Calculated properties

PBEsol on HSE06 geometries run on 3C-SiC (F-43m), P on Si's site next to a vacancy of Si, 3C polytype, charge -1, spin 1, about Cs symmetry, nucleus: P with 4 C at 1.70 to 1.85 Å, part of the defect, 3.71 Å from the atom with the most spin finished: integrated spin magnetization in the atom's Voronoi volume = -0.002 electrons
hybrid DFT (HSE06) run on HfO2 (Pca21), F on O's site next to F on O's site, charge +1, spin 1/2, on the O site with 3 Hf at a mean 2.10 Å and the O site with 3 Hf at a mean 2.10 Å, about C1 symmetry, nucleus: Hf with 7 O at 2.04 to 2.27 Å, 5.8 Å from the atom with the most spin (remark: this charge is never the stable one; the electron may be partly the host's own) finished: integrated spin magnetization in the atom's Voronoi volume = 0.004 electrons, atomic d spin population ρd (PAW sphere) = 0.003 electrons